HSE run on CaInGe (space group P3m1) (remark: doubtful: it includes the strain energy of another functional's geometry) finished: formation energy = -0.39 eV/atom